{"formula": "Zr₂Al₄C₅", "sg": "R3̄m", "xc": "r2SCAN meta-GGA", "a-axis lattice constant [Å]": 3.341, "unit-cell parameter c [Å]": 41.00}